When GeCl4(ads) on β-Si3N4(0001), surface termination 6.0 NH2/nm² + 6.0 NH/nm² (coverage 0.67 per nm², intact) is calculated with ωB97M-V//r2SCAN+rVV10 (remark: not checked against measurements; a bond of the surface opens), the ΔE_ads (negative means binding) is -0.57 eV.

We ran HSE on a H–Mg defect pair (H_i–Mg_Si) in 4H-SiC (4H polytype, charge +1, spin 1, on the quasi-cubic site of Si, about Cs symmetry, nucleus: Si with 4 C at 1.87 to 1.89 Å, 1.87 Å from the atom with the most spin, mean of 2 alike) (remark: the isotropic part lacks core polarization) and found that its A_iso(²⁹Si) is 11.4 MHz and its axial component b of the ²⁹Si hyperfine tensor (A∥ = a + 2b) is -0.80 MHz.

When PH3 adsorbed on θ-TaN(0001), with a full layer of NH in the places of the next N (coverage 1.12 per nm², intact) is calculated with rev-vdW-DF2 (remark: not checked against measurements; an idealized termination), the ΔE_ads (negative means binding) is -0.20 eV.

We ran r²SCAN on an O atom (neighbours Ga at 1.87 Å (which has 5 O), Zn at 1.87 Å (4 O), Ga at 1.88 Å (3 O); 3.17 Å from the defect) at an O vacancy (charge +1; the missing O was bonded to 3 Ga; nearest metals Ga at 2.0 Å, Ga at 2.4 Å, Ga at 2.5 Å, Ga at 3.1 Å and Zn at 3.5 Å) in amorphous Ga-Zn mixed oxide with a molar Ga-to-Zn ratio of 5:1 (remark: not checked against measurements; a learned potential made the glass; this form is never the stable one in HSE06) and found that its isotropic ¹⁷O hyperfine constant a_iso is -63.6 MHz, its smallest-magnitude principal component of the oxygen-17 hyperfine interaction is -49.5 MHz, its principal value of A(¹⁷O) with the second-largest magnitude is -50.0 MHz and its principal ¹⁷O hyperfine coupling constant of largest magnitude is -91.2 MHz.

We ran RPBE + defect scattering theory on a substitutional Mn atom (Mn_Nb) in Nb (space group Im-3m) (remark: it's magnetic in only some functionals) and found that its residual resistivity per atomic percent in the dilute limit is 1.81 μΩ cm per at.%.

We ran ωB97M-V//r2SCAN+rVV10 with a CCSD(T) cluster correction on the reaction O-H* + Ge2H6 → O-GeH2(GeH3)* + H2 on methylated a-SiO2 representing SiOCH, with surface densities of 2.8 nm⁻² for Si-CH3 and 1.4 nm⁻² for OH (1.45 nm² cell) (remark: not checked against measurements; one patch of a glass that a learned potential made; the slab may have a lower form) and found that its reaction energy with the products still adsorbed, referenced to the separated reactants is -0.49 eV, its reaction energy from the separated reactants to the separated products is -0.43 eV and its ΔE_des (gaseous product) is 0.07 eV.

When an O atom (bonded to 2 In and 1 Zn; 2.67 Å from the defect) at an O vacancy (charge +2; the missing O was bonded to 1 In, 1 Ga and 1 Zn; nearest metals Zn at 2.3 Å, Ga at 2.7 Å, In at 3.0 Å, In at 3.1 Å and Ga at 3.4 Å) in amorphous oxide with a metal composition of In:Ga:Zn = 2:1:2 is calculated with r²SCAN (remark: not checked against measurements; a learned potential made the glass; without the cell's charged background, about 0.2 eV higher per unit of positive charge; with the core hole its sign may differ), the initial-state ΔBE(O 1s) vs. the O mean in the defect-free film is -0.09 eV and the initial-state chemical shift of the O 1s XPS binding energy from the same atom's defect-free value is 0.35 eV.

When the H-decorated interface (7.1 H/nm²) between two (110)-oriented C11b MoSi2 crystals (listed from the bottom up, close-packed rows parallel) is calculated with GGA-PBEsol (remark: the same calculation in r2SCAN missed its lab check; an idealized interface; a lower structure may exist), the minimum work of separation is 3.72 J/m2.

We ran r2SCAN+rVV10 on HCOOH on unpassivated, bare Ir(111) (coverage 0.98 per nm², intact) (remark: this method missed its lab check) and found that its ΔE_ads (negative means binding) is -0.89 eV.

We ran B2GP-PLYP-D3(BJ)//ωB97X-D3(BJ) on the gas-phase DEA reaction (COF)2 + e⁻ → CFCFO + O⁻ (parent molecule: oxalyl fluoride) (remark: not checked against measurements; a ground state's spin is unsure) and found that its thermodynamic threshold energy at 0 K is 6.33 eV.

We ran r2SCAN+rVV10 on anatase TiO2 with 1 Ga for Ti and 1 Cl for O in 8 formula units (lowest arrangement found, stress-free, space group P1) (remark: not checked against measurements) and found that its shortest cell length is 3.689 Å, its second-largest lattice parameter is 4.268 Å, its longest lattice parameter is 9.328 Å, its cell volume divided by the number of formula units is 36.71 Å^3 and its maximum ionic displacement relative to the ideal sites is 0.63 Å.

We ran HSE06 + Boltzmann transport with a constant mean free path on YCo2Si2 (space group I4/mmm) (r2SCAN structure) (remark: not checked against measurements) and found that its transverse Lorentz-force magnetoresistance Δρ/ρ (mean over three axes, B × MFP = 100 T nm) is 0.26 %, its transverse Lorentz-force magnetoresistance Δρ/ρ (mean over three axes, B × MFP = 1000 T nm) is 10 %, its orbital contribution to the longitudinal magnetoresistance at Bλ = 100 T nm, averaged over x, y and z is 0.14 % and its orbital contribution to the longitudinal magnetoresistance at Bλ = 1000 T nm, averaged over x, y and z is 9.0 %.